{"formula": "tetragonal Ag₂MgSb", "sg": "I4/mmm", "xc": "r²SCAN", "⟨V_Bader⟩(Mg) [Å3]": 6.5, "⟨V_Bader⟩(Ag) [Å3]": 21.8, "⟨V_Bader⟩(Sb) [Å3]": 29.9}
{"formula": "tetragonal CrGaIr₂", "sg": "I4/mmm", "xc": "r²SCAN", "Cr spin moment magnitude (with SOC) [μ_B]": 2.47}
{"formula": "monoclinic NpPb₂Rb₃S₆", "sg": "C2/m", "xc": "r2SCAN+rVV10", "magnetic moment per atom [μ_B/atom]": 0.0}
{"formula": "Rh2ZnIn5", "sg": "P42/m", "xc": "r²SCAN", "elastic modulus c16 [GPa]": 3.6}
{"formula": "rhombohedral CuGa₂MgPt₄", "sg": "R3̄m", "xc": "r²SCAN", "DOS(EF) [per eV per atom]": 0.42}
{"formula": "tetragonal SbSnZr", "sg": "P4/nmm", "xc": "r²SCAN", "average net Bader charge per Zr atom [e]": 1.43, "average net Bader charge per Sn atom [e]": -0.50, "average net Bader charge per Sb atom [e]": -0.93}
{"formula": "triclinic MoN₂Na₄O₂", "sg": "P1̄", "xc": "r²SCAN", "dNN(Mo–N) [Å]": 1.79, "dNN(Mo–O) [Å]": 1.87, "dNN(Na–O) [Å]": 2.29, "dNN(Na–N) [Å]": 2.40}
{"formula": "orthorhombic AcTe₆Th", "sg": "Amm2", "xc": "r2SCAN+rVV10", "electronic density of states N(EF) with SO coupling [per eV per atom]": 0.20}